ilmenite-type MnGeO₃ (#148) by r2SCAN+U → enthalpy of formation -2.00 eV per atom
Li₂MgIn₂VO₆ (#12), start: r²SCAN+U by G0W0 from r2SCAN+U with spin-orbit coupling → splitting between majority- and minority-spin conduction band minima (r²SCAN+U+G0W0, SOC included) 0.00 eV